At the r2SCAN+rVV10 level, a surface Cl atom (bonded to Si of the adsorbate; 1.7 Å above the adsorbate-free surface's top heavy atom) beside reacted SiF2 (turned into ClF2Si (with Cl from the slab, on Si)) on Si(100)-(2×1):Cl with Cl–Si–Si–Cl dimers (θ = 0.85 nm⁻²) (remark: other products may be lower) shows a bond length Cl-Si (to the adsorbate) of 2.02 Å. According to r2SCAN+rVV10, the Re_2 cluster on a 1T-SnS2 monolayer (lowest-energy configuration found, surface reaction allowed) (remark: it reacts with the surface, and a lower structure may well be missing) has a shortest Re-Re distance within the cluster of 2.65 Å, a shortest distance to a surface S atom of 2.19 Å, a net Bader charge on the cluster of 1.25 e, a net Hirshfeld spin moment on the cluster of 1.4 μB and an adhesion energy against the free cluster frozen in this shape (positive if bound) of 9.83 eV. At the r2SCAN level, an O atom (bonded to 3 In and 1 Ga; 2.68 Å from the defect) at an O vacancy holding one H (charge +1; as H on metal; the missing O was bonded to 2 In and 1 Ga; nearest metals In at 2.0 Å, Ga at 2.0 Å, In at 2.1 Å, Ga at 3.2 Å and Zn at 3.6 Å) in amorphous In-Ga-Zn oxide (In:Ga:Zn = 2:1:2) (remark: not checked against measurements; a learned potential made the glass; includes a lasting rearrangement of the glass; without the cell's charged background, about 0.2 eV higher per unit of positive charge; with the core hole its sign may differ) shows an initial-state O 1s binding-energy shift (relative to its element's mean in the defect-free film) of -0.14 eV and an initial-state O 1s binding-energy shift (relative to the same atom without the defect) of -0.01 eV. According to HSE06-D3(BJ)//r2SCAN+rVV10, a neutral Sb atom on Si's site in H-saturated Si(001)-(2×1) surface (periodic cell with a 2.36 nm² cross section) (remark: r2SCAN+rVV10 missed its lab check; a state is metallic, and so sensitive to the k-mesh; its electronic state is in doubt) has a segregation energy from the ninth atomic layer to the sixth atomic layer (negative if favourable) of 0.01 eV and a segregation energy from the ninth atomic layer to the top atomic layer, with that site's H gone to the gas as ½ H2 (negative if favourable) of -1.22 eV. According to r2SCAN, P substituting for Si at the Σ9 (221)[1-10] symmetric tilt grain boundary of fluorite CoSi2 (solute concentration per unit boundary area: 0.79 nm⁻²) has a shortest P-Co distance of 2.16 Å, a shortest P-Si distance of 2.28 Å, a Bader charge of the P solute of -0.67 e and an expansion normal to the boundary, relative to the clean one of -0.01 Å. According to PBEsol ΔSCF on HSE06 geometries, an N atom (bonded to 1 H at 1.02 Å and 2 Si at 1.71 to 1.76 Å; 2.9 Å from the defect's centre; 5.6 Å into the amorphous Si3N4 from the other interface) at an N vacancy (charge +1; 3.6 Å into the amorphous Si3N4 from the interface) in a stack of Si3N4/Si(111) interface (remark: atoms' shifts narrowly missed their lab check; one small model of the interface; atoms move off their sites) has a core-level N 1s binding-energy shift (relative to the same atom without the defect) of 0.97 eV, an initial-state part of the N 1s shift (relative to the same atom without the defect) of 0.97 eV and a final-state (screening) part of the N 1s shift (relative to the same atom without the defect) of 0.00 eV. According to PBEsol on r2SCAN geometries, Be diffusing by the vacancy mechanism in zirconium disilicide (ZrSi2) (space group Cmcm, orthorhombic) (substitutional on the Si site, bound to V_Si, lattice parameters c < a < b) (remark: the same calculation in r2SCAN missed its lab check) has an activation energy of diffusion at a fixed vacancy concentration of 1.52 eV. At the r2SCAN ΔSCF on HSE06 geometries level, a Si atom (bonded to 1 H at 1.45 Å, 1 O at 1.66 Å and 2 Si at 2.34 to 2.36 Å; bonded to the added H; 0.7 Å into the Si from the interface) at a regular Si-Si bond with added 2 H (charge 0; 1.2 Å into the amorphous SiO2 from the interface) in a stack of SiO2/Si(001) interface (remark: atoms' shifts narrowly missed their lab check; one small model of the interface; the frozen core made Si's shifts 12% too large in test molecules) shows a core-level Si 2p binding-energy shift (relative to the same atom without the defect) of -0.04 eV. At the BEEF-vdW on rev-vdW-DF2 geometries level, an ordered monolayer of the carboxylic acid C9H18O2 (R-COOH → RCOO* + H*, R = octyl, H* on a surface anion) on wurtzite ZnO, clean (10-10) surface (surface density 2.98 molecules per nm², 1 in each cell) (remark: not checked against measurements) shows a reaction energy per molecule (from the uncoated surface and the gas, negative if favourable) of -2.68 eV. According to LDA, polar orthorhombic (Pca21) Hf0.5Zr0.5O2 with Al on 12.5% of the cation sites and Mo on 6.25% of the cation sites (stress-free, one quasi-random Hf13Zr13Al4Mo2O64 cell, single domain, axis 1 the long one and 3 along the polarization as counted from fluorite) (remark: not checked against measurements) has an elastic constant C44 of 65 GPa, an elastic constant C55 of 51 GPa and an elastic constant C66 of 100 GPa. According to transition-state theory on r2SCAN+rVV10, the reaction Ta-O + H2S → Ta-SH + H-O of one molecule with one Ta-O bond in Ta2O5 with an amorphous structure (single typical site: bond length 2.02 Å, Ta under attack with 6 O neighbors, departing O with 2 Ta neighbors and a bond angle of 167°) (remark: not checked against measurements; a learned potential made the glass; other bonds change too; the search is unsure in glasses with a metal; the attacked bond doesn't fully break; no tunnelling or back reaction) has a log10 of the rate per bond in s⁻¹ (in equilibrium with the gas at 1 bar, 400 °C) of -14.7 and a log10 of the rate per bond in s⁻¹ (in equilibrium with the gas at 1 bar, 900 °C) of -6.4. At the r2SCAN level, sigma-5 (210)[001] symmetric tilt grain boundary in fcc Ir with Ge impurity (solute on the Ir site 1.2 Å away from the interface plane, boundary area of 0.83 nm² per solute atom) (remark: this method missed its lab check) shows a segregation energy from a substitutional site in bulk Ir (negative if bound) of -1.25 eV. At the optB86b-vdW on r2SCAN geometries level, Zn impurity in zirconium carbide (ZrC) (space group Fm-3m, cubic) (Δμi ≤ 0 and vacancy E_f ≥ 0 as the only bounds on the rich limits, no limits from other compounds) (remark: the same calculation in r2SCAN missed its lab check; this route is in doubt) shows an equilibrium activation energy of diffusion by Zr vacancies, from its most stable site (Zr-rich) of 12.88 eV and an equilibrium activation energy of diffusion by Zr vacancies, from its most stable site (C-rich) of 9.32 eV. At the HSE06 level, Ge on Al's site next to Hf on Al's site in wurtzite AlN (space group P63mc) (charge -1, spin 1/2, about Cs symmetry, nucleus: Hf with 4 N at 2.00 to 2.23 Å and 1 Ge at 2.59 Å, part of the defect and with the most spin) (remark: hardly checked against measurements for such a metal; the orbital term is left out, and may be large; the isotropic part lacks core polarization) shows a principal ¹⁷⁷Hf hyperfine value (smallest in size) of -10.7 MHz, a principal ¹⁷⁷Hf hyperfine value (middle in size) of -15.8 MHz and a principal ¹⁷⁷Hf hyperfine value (largest in size) of -38.8 MHz. According to PBEsol on HSE06 geometries, a Ga dopant on a Zr site in monoclinic zirconia (charge +2, spin 3/2, about C1 symmetry, nucleus: O with 3 Zr at 2.06 to 2.14 Å, 4.72 Å from the atom with the most spin) (remark: a lower, rearranged state exists) has an isotropic ¹⁷O hyperfine coupling a of -2.11 MHz, an axial ¹⁷O hyperfine coupling b (A∥ = a + 2b) of -4.58 MHz, a quadrupole coupling eQVzz/h of ¹⁷O of -0.93 MHz and a net spin on the atom (in its Voronoi cell) of 0.092 electrons. At the LAK on r2SCAN geometries level, an H that isn't a hydroxyl's at an O vacancy holding one H (charge 0; with one electron trapped on metals) in amorphous Ga-Zn oxide (Ga:Zn = 1:2) (remark: not checked against measurements; a learned potential made the glass; such forms are almost never the stable ones; some sites may ionize in a larger cell; some sites aren't minima in HSE06) shows an isotropic ¹H hyperfine coupling (mean over the 7 sites where it's bonded to 2 Zn) of 99 MHz. According to optB88-vdW//rev-vdW-DF2, the reaction HfNF2* → HfNF* + F* on Hf/N-terminated HfN(100) (remark: the same calculation in rev-vdW-DF2 missed its lab check) has an activation barrier from the adsorbed reactant of 1.12 eV. According to HSE06, a N dopant on an O site in alpha-alumina (space group R-3c, rhombohedral) (net magnetization 0 μB (q = +3), 1 μB (q = +2)) (remark: it has rearranged away from the named sites; a lower electronic state was found; such values missed their lab check) has a relaxation energy (charge +3, from the geometry of charge +2) of 2.43 eV, a Huang Rhys factor (charge +3, from the geometry of charge +2) of 28, an effective phonon energy (charge +3, along the +3/+2 configuration coordinate) of 85 meV, a relaxation energy (charge +2, from the geometry of charge +3) of 5.20 eV, a Huang Rhys factor (charge +2, from the geometry of charge +3) of 100 and an effective phonon energy (charge +2, along the +3/+2 configuration coordinate) of 50 meV. According to r2SCAN on r2SCAN+rVV10 geometries, Os-doped 2H-MoTe2 (P63/mmc) with 4.17% of Mo sites substituted (5.4×10²⁰ cm⁻³) (bulk layered crystal, periodic neutral dopants, undoped r2SCAN+rVV10 lattice, site symmetry mm2, no SOC) (remark: not checked against measurements) has a computed band gap of the undoped host of 0.878 eV. According to HISS, a complex of a C dopant on a Si site and a F dopant on an O site in quartz (silica) (space group P3221, trigonal) (total magnetization (μB): 1 for q = 0, 0 for q = -1, metastable minimum for q = -1) (remark: it has rearranged away from the named sites) has a mass-weighted displacement ΔQ between the charge states (0/-1) of 2.38 amu^½ Å and a largest displacement of an atom between the charge states (0/-1) of 0.27 Å. At the RPBE level, diffusion of the interstitial H along the coincidence interface of C54 TiSi2(001) with Ru(0001) (matched at 1:3 surface cells, rotated by 29.9°, Ru strained by 2% and 1.4%, with a the shortest axis and c the longest) (remark: the same calculation in r2SCAN missed its lab check; an idealized interface; the defect probably lies lower away from the interface) shows a migration barrier (along [110]) of 0.37 eV, a migration barrier (in the plane, perpendicular to [110]) of 0.37 eV, a migration barrier in the easiest direction minus the bulk's of -0.02 eV and a migration barrier in the easiest direction minus the bulk's, plus the segregation energy of -0.13 eV. At the r2SCAN level, a complex of a F dopant on an O site and a Si dopant on an Y site in cubic yttrium oxide (-2 charge state, on the yttrium site with 6 oxygen neighbors between 2.25 and 2.33 Å) (remark: such values missed their lab check) shows an initial-state O 1s binding-energy shift from the perfect crystal (one atom 4.3 Å from the defect's centre, the lower in value of 2 sorts there) of -0.65 eV, an initial-state O 1s binding-energy shift from the perfect crystal (one atom 4.3 Å from the defect's centre, the higher in value of 2 sorts there) of -0.59 eV and an initial-state O 1s binding-energy shift from the perfect crystal (one atom 5.7 Å from the defect's centre) of -0.64 eV. According to HSE06 on r2SCAN+rVV10 geometries, O in place of N at the 180° domain wall on (11-20) in wurtzite GaN (the armchair inversion boundary, charge +1, one defect per 114 Å² of wall) (remark: not checked against measurements; uncorrected for its images' field, which can attract the wall) has a binding energy to the wall (positive if they attract) of 0.167 eV and a size of its energy difference between the two domains of 0.000 eV. At the optB88-vdW//rev-vdW-DF2 level, Ru(tmm)(CO)3 adsorbed on Al-terminated RuAl(100) precovered with 3.1 CH3CH(CH2)CH3 per nm² (1.61 nm² cell, tmm: trimethylenemethane) (remark: the same calculation in rev-vdW-DF2 missed its lab check on clean surfaces) shows an adsorption energy (negative if bound) of -1.37 eV and a change in adsorption energy from the clean surface (positive if weaker) of 0.34 eV. According to r2SCAN + transition-state theory with a kT/h prefactor, an O vacancy near the interface of m-HfO2(001) on a-SiO2 (0.8 Å into the monoclinic HfO2 from interface 2, total charge +2, reaction: H in the O vacancy + H on a nearby anion → the vacancy + H2) (remark: one path at one site in one model; not checked against measurements) has a log10 of the zero-point-corrected forward rate per second (at 125 °C) of -0.1 and a log10 of the zero-point-corrected forward rate per second (at 400 °C) of 5.5. According to LAK on r2SCAN geometries, a Ga atom (bonded to 4 O; 2.94 Å from the defect) at an O vacancy holding one H (charge -1; as H on metal; the missing O was bonded to 1 Ga and 2 Zn; nearest metals Zn at 1.5 Å, Zn at 2.1 Å, Ga at 2.7 Å, Ga at 2.9 Å and Ga at 3.4 Å) in amorphous Ga-Zn oxide (Ga:Zn = 1:1) (remark: such values missed their lab check; a learned potential made the glass; metals trap two of the electrons) has a quadrupole coupling C_Q of ⁷¹Ga of -10.7 MHz. According to PBEsol on rescaled r2SCAN geometries, an isolated [10-10] wire in vacuum, 0.65 nm in diameter, of Al3Pt2 (space group P-3m1, trigonal) (15 atoms/cell, cell formula Al9Pt6) (remark: partly reconstructed from the ideal cut) has a density of states at the Fermi level of 0.514 states/(eV atom). According to r2SCAN+rVV10, an S atom (bonded to 2 C, and to Ta of the surface) of intact adsorbed thiophene on distorted cubic TaN(100) without adsorbates (θ = 0.65 nm⁻²) (remark: the thin slab distorts; the surface is metastable, as it has a lower form) has a shortest bond length S-C of 1.87 Å, a longest bond length S-C of 1.88 Å, a bond length S-Ta (to the surface) of 2.62 Å and a height above the adsorbate-free surface's top heavy atom of 1.8 Å. At the r2SCAN on r2SCAN+rVV10 geometries level, the reaction Si-O + HBr → Si-Br + H-O of one molecule with one Si-O bond in amorphous SiOCN with 11% H (modelled as Si40O40N18C10H14) (at one 1.64 Å bond picked as typical, with the attacked Si bonded to 2 O and 2 C, and the leaving O to 2 Si at an angle of 120° to the bond) (remark: barely checked against measurements; the glass is a bond-switching model; probably about 0.2 eV too low, to judge by coupled cluster on molecules; a higher saddle may lie on the way) shows a transition-state energy (relative to the free gas and the empty glass) of 2.43 eV and an activation barrier (from the molecule's lowest state beside the bond) of 1.19 eV. According to HISS, a Sn vacancy in tetragonal rutile tin dioxide (net magnetization 2 μB (q = -2), 1 μB (q = -3)) (remark: one charge is never the lowest (negative U); such values missed their lab check) has an emission width at 0 K (hole capture at charge -3) of 0.55 eV. At the r2SCAN with half a core hole level, an O atom (neighbours Ga at 1.90 Å (which has 4 O), Zn at 2.07 Å (4 O), Zn at 2.19 Å (4 O), In at 2.28 Å (5 O)) in amorphous In-Ga-Zn oxide (In:Ga:Zn = 5:1:6) (defect-free, quenched sample 5, 1 eV broadening, energy scale calibrated to ZnO's measured peak) (remark: not checked against measurements; a learned potential made the glass) shows a peak cross-section of the O K-edge absorption (the only peak) of 1.32 Mb. At the DD-PBE0 on HSE06 geometries level, a complex of a Cd dopant on a Ga site and a Cd dopant on a Ga site in 3C-gallium phosphide (charge -1, spin 1/2, about C2v symmetry, nucleus: P with 2 Ga at 2.30 Å and 2 Cd at 2.52 Å, with the most spin) (remark: the isotropic part lacks core polarization) shows an isotropic ³¹P hyperfine coupling a of 52.7 MHz and an axial ³¹P hyperfine coupling b (A∥ = a + 2b) of 108 MHz.